First-principles data

Compound  System  Functional  Remark  Initial-state O 1s binding-energy shift (relative to its element's mean in the defect-free film) [eV]  Initial-state O 1s binding-energy shift (relative to the same atom without the defect) [eV]
amorphous InGaZnO4 of low density (4.75 g/cm³)  O atom (bonded to 2 In and 1 Ga; to 2 In and 1 Zn without the defect; 2.08 Å from the defect) at an O vacancy (charge +2; the missing O was bonded to 2 In and 1 Ga; nearest metals In at 2.2 Å, Ga at 2.3 Å, Zn at 2.8 Å and In at 3.3 Å)  r2SCAN  not checked against measurements; a learned potential made the glass; includes a lasting rearrangement of the glass; without the cell's charged background, about 0.2 eV higher per unit of positive charge; with the core hole its sign may differ  0.06  0.35